DFT results

CoPtAuCu (Pmm2) | DFT (PBE) | volume: 14 Å³ per atom
BaPb$_{3}$(0001) slab (R-3m), 5.7 Å thick film | DFT (r2SCAN) | work function: 2.6 eV
HfZrC2 (P4/mmm), (110) surface, 11.5 Å film | DFT (LDA) | work function: 4.4 eV
Li$_{4}$GeSiS$_{6}$ (Cm) | PBE+D3 | mean electron effective mass: 0.90 electron masses
BePbAsP (R3m) | PET-OMAD-S (machine-learned potential) (remark: doubtful: the cell and its end members may not have kept one structure) | energy of mixing from BePbAs2 and BePbP2 in the R3m structure: 17.50 meV/atom
MgLa$_{2}$TiO$_{6}$(010) slab (P2$_{1}$/c), 11.1 Å thick film | revPBE (remark: doubtful: it includes the strain energy of another functional's geometry) | surface energy: 0.9 J/m²
Ni3TeO6 (R3), N substituting for O (site 2 of 2), 1 in 24 | DFT (PBEsol) (remark: not the ground state) | net spin moment of the cell: 22.98 μB | largest spin moment on one atom: 1.556 μB
Co$_{2}$MnWP$_{2}$ (Pmn2$_{1}$) | WC (remark: doubtful: it includes the strain energy of another functional's geometry) | energy of mixing from CoWP and CoMnP in the Pnma structure: 29.35 meV/atom
IrWO5 (Amm2), neutral O vacancy (next to 2 W), 28-atom cell | DFT (PBEsol) | density of states within about 0.4 eV of the Fermi level: 0.359 states/eV per atom
Sn$_{2}$ZrGeSi$_{4}$O$_{16}$ (Fmmm) | DFT (PBEsol) (remark: doubtful: the cell and its end members may not have kept one structure) | energy of mixing from SnGeSi2O8 and SnZrSi2O8 in the Pmmm structure: 12.08 meV/atom
Cs$_{2}$KRbS$_{6}$(010) slab (Cm), 15.3 Å thick film | vdW-DF-cx | electron affinity: 2.7 eV
BaSn$_{5}$ (P6/mmm), strontium replacing barium (SrBa), with 25% strontium | DFT (PBEsol) (remark: doubtful) | density of states within about 0.4 eV of the Fermi level: 0.494 states/eV per atom
TaW(010) slab (Cmmm), 13.9 Å thick film | vdW-DF-cx (remark: doubtful: it includes the strain energy of another functional's geometry) | surface energy: 3.3 J/m²
PtNiSi$_{2}$(010) slab (Pmc2$_{1}$), 17.3 Å thick film | DFT (PBEsol) | mean distance to the nearest neighbour: 2.316 Å | distance between the film's outermost nuclei: 16.02 Å | shortest distance between two atoms: 2.262 Å
ordered Al$_{0.5}$Ga$_{0.5}$Sb (P-4m2) | r2SCANh+D4 (remark: doubtful: it includes the strain energy of another functional's geometry) | energy of mixing from GaSb and AlSb in the F-43m structure: 3.418 meV/atom
C11b moly disilicide(001) slab, 7.8 Å thick film | DFT (PBEsol) | work function: 4.5 eV [experimental value: MoSi2 (I4/mmm): work function 4.73 eV]
nickel monosilicide, (001)-oriented slab, ca. 8 Å thick, outermost nickel exchanged for palladium | DFT (PBE) | calculated band gap: 0.0 eV
InGaZnO4 (R3m), neutral In vacancy, 28-atom cell, from the pure elements | DFT (PBE) (remark: doubtful: it includes the strain energy of another functional's geometry) | formation energy: 8.3 eV
Sn$_{2}$Ge$_{3}$S$_{7}$Se$_{3}$, two-dimensional crystal | HSE03 | calculated band gap: 1.0 eV
Pt$_{2}$Ni$_{3}$, (100)-oriented slab, parent-cubic {211} orientation, with a thickness of about 8 Å | DFT (LDA) | work function: 5.5 eV
ordered Li$_{0.5}$Na$_{1.5}$O (Ibam) | DFT (PBE) | shear modulus (Hill average): 10.31 GPa | Young's modulus (Hill average): 28.16 GPa | highest zone-centre vibration of the computed cell: 450.4 cm⁻¹ | Poisson's ratio (Hill average): 0.365 | longitudinal speed of sound in a polycrystal: 4.979 km/s | transverse speed of sound in a polycrystal: 2.295 km/s
CdHgTe2 (Pmn21), (100) surface, 6.9 Å film | TPSS (remark: doubtful: it includes the strain energy of another functional's geometry) | surface energy: 0.1 J/m²
Ag5Pb2O6 (P-31m), neutral Ag-on-Pb antisite, 26-atom cell | DFT (PBE) | mean outward shift of the defect site's first shell of neighbours: 0.028 Å | largest shift of a host atom: 0.366 Å
PbSnOF2 (Pmmn), (100) surface, 8.0 Å film | PBE+D3 | ionization potential: 5.9 eV